ωB97M-V//ωB97X-D3(BJ) run on the gas-phase dissociation SnH(OMe)2⁺ → Sn(OMe)2 + H⁺ (remark: not checked against measurements) finished: reaction energy for dissociation at 0 K = 7.01 eV
ωB97M-V//ωB97X-D3(BJ) run on gas-phase dissociation PhNMe2⁺ → Ph⁺ + NMe2, parent molecule: N,N-dimethylaniline (remark: not checked against measurements) finished: reaction energy for dissociation at 0 K = 4.96 eV
ωB97M-V//ωB97X-D3(BJ) run on dissociation of gaseous SiF(OH)⁺ into Si(OH) and F⁺ (remark: not checked against measurements) finished: reaction energy for dissociation at 0 K = 14.11 eV
ωB97M-V//ωB97X-D3(BJ) run on gas-phase dissociation InH(NMe3)⁺ → InH⁺ + NMe3 (remark: not checked against measurements) finished: reaction energy for dissociation at 0 K = 1.85 eV
ωB97M-V//ωB97X-D3(BJ) run on gas-phase elimination of the OH⁻ anion from InO(OH)⁻ to leave InO (remark: not checked against measurements) finished: reaction energy for dissociation at 0 K = 2.78 eV
ωB97M-V//ωB97X-D3(BJ) run on gas-phase dissociation Ru(CNMe)⁻ → Ru⁻ + CNMe, CNMe: methyl isocyanide (remark: not checked against measurements; unsure, as CCSD(T) disagrees; an atom's spin-orbit lowering may be too small) finished: reaction energy for dissociation at 0 K = 1.44 eV
ωB97M-V//ωB97X-D3(BJ) run on dissociation of gaseous Nb(O)H⁺ into NbH and O⁺ (remark: not checked against measurements) finished: reaction energy for dissociation at 0 K = 13.74 eV
ωB97M-V//ωB97X-D3(BJ) run on gas-phase dissociation GeMe3(NC4H8)⁺ → GeMe2(NC4H8) + CH3⁺, ligand: pyrrolidino (remark: not checked against measurements) finished: reaction energy for dissociation at 0 K = 6.07 eV
ωB97M-V//ωB97X-D3(BJ) run on dissociation of gaseous Co(SiH₃)(CO)₄⁻ into Co(SiH₃)(CO)₃⁻ and CO (remark: not checked against measurements; the double hybrid and the other functionals disagree) finished: reaction energy for dissociation at 0 K = 0.11 eV
ωB97M-V//ωB97X-D3(BJ) run on gas-phase dissociation SiMe⁻ → Si⁻ + CH3 (remark: not checked against measurements) finished: reaction energy for dissociation at 0 K = 2.45 eV
ωB97M-V//ωB97X-D3(BJ) run on gas-phase dissociation WF6(NHMe2)⁻ (in loosely held pieces) → WF5(NHMe2)⁻ + F (remark: not checked against measurements) finished: reaction energy for dissociation at 0 K = 4.87 eV
ωB97M-V//ωB97X-D3(BJ) run on reaction CH₂CHO⁺(g, rearranged) → CHCHO(g) + H⁺(g), parent molecule: vinoxy radical (remark: not checked against measurements; a species has a lower, rearranged form) finished: reaction energy for dissociation at 0 K = 9.11 eV
ωB97M-V//ωB97X-D3(BJ) run on gas-phase dissociation Nb(NtBu)(NEt2)3⁻ → Nb(NtBu)(NEt2)2 + NEt2⁻ (remark: not checked against measurements) finished: reaction energy for dissociation at 0 K = 2.97 eV
ωB97M-V//ωB97X-D3(BJ) run on gas-phase dissociation Hf(OtBu)2⁻ → Hf(OtBu) + OtBu⁻ (remark: not checked against measurements) finished: reaction energy for dissociation at 0 K = 3.66 eV
ωB97M-V//ωB97X-D3(BJ) run on the gas-phase dissociation InMeBr2⁺ → InBr2 + CH3⁺ (remark: not checked against measurements) finished: reaction energy for dissociation at 0 K = 2.83 eV
ωB97M-V//ωB97X-D3(BJ) run on gas-phase dissociation SiF4(py)⁺ (in loosely held pieces) → SiF3(py) + F⁺, py: pyridine (remark: not checked against measurements) finished: reaction energy for dissociation at 0 K = 13.71 eV